transition-state theory on optB88-vdW//r²SCAN+rVV10 gives tricarbonyl(trimethylenemethane)ruthenium adsorbed on a full inhibitor layer of HCOOH (bound by HCOOH + NH2* → CHO2* + NH3; 4.3 per nm²), less one molecule per cell, on amorphous Si3N4 surface with 4.3 NH2 nm⁻² and 4.3 NH nm⁻² (1.16 nm² cell) (remark: not checked against measurements; one patch of a glass that a learned potential made; the slab has a lower form; with estimated vibrations) an Ea(molecular desorption, 250 °C) in the Arrhenius rate law of 0.68 eV, a log10 of the first-order rate constant for molecular desorption in s⁻¹ at 150 °C of 9.5, a log10 of the first-order rate constant for molecular desorption in s⁻¹ at 250 °C of 11.1 and a log10 of the first-order rate constant for molecular desorption in s⁻¹ at 350 °C of 12.1.